First-principles data

At the DFT-HSE06 level, Ta in an interstitial position in beta-Si3N4 [P63/m, hexagonal] (charge +3, spin 1, about S6 symmetry, nucleus: Ta with 6 N at 2.34 Å, part of the defect and with the most spin) (remark: transition-metal guests' couplings missed their lab check; the orbital term is left out, and may be large; the isotropic part lacks core polarization; in a test radical the isotropic part was over 25% off the all-electron value) shows a dipolar hyperfine coupling constant of ¹⁸¹Ta (T in A∥ = a_iso + 2T) of -0.05 MHz.

At the DFT-HSE06 level, Ta substituting for Hf in m-HfO2 (charge -1, spin 1, about C1 symmetry, nucleus: Ta with 7 O at 2.10 to 2.26 Å, part of the defect and with the most spin) (remark: transition-metal guests' couplings missed their lab check; the orbital term is left out, and may be large; the isotropic part lacks core polarization; in a test radical the isotropic part was over 25% off the all-electron value) shows a dipolar hyperfine coupling constant of ¹⁸¹Ta (T in A∥ = a_iso + 2T) of 19.5 MHz.

At the PBEsol on HSE06 geometries level, Ta on Si's site in diamond cubic Si [Fd-3m] (charge -1, spin 1, about Td symmetry, nucleus: Ta with 4 Si at 2.49 Å, part of the defect and with the most spin) (remark: transition-metal guests' couplings missed their lab check; the orbital term is left out, and may be large; the isotropic part lacks core polarization) shows a dipolar hyperfine coupling constant of ¹⁸¹Ta (T in A∥ = a_iso + 2T) of 0.00 MHz.